Compound	Space group	Case	Theory	Remark	Isotropic hyperfine parameter a for ²⁷Al [MHz]	²⁷Al anisotropic hyperfine constant b (A∥ = a + 2b) [MHz]
wurtzite AlN	P63mc	Mg on Al's site next to a vacancy of Al, charge 0, spin 1, about Cs symmetry, nucleus: Al with 4 N at 1.87 to 1.88 Å, 5.11 Å from the atom with the most spin, mean of 2 alike	DFT-HSE06	the ground state is unsure; may be spin-contaminated; the isotropic part lacks core polarization	-14.5	0.68
corundum (alumina)	-	Cr on the Al site, charge -1, spin 2, about C1 symmetry, nucleus: Al with 6 O at 1.85 to 1.99 Å, 3.47 Å from the atom with the most spin	DD-PBE0 on HSE06 geometries	the isotropic part lacks core polarization	2.51	0.57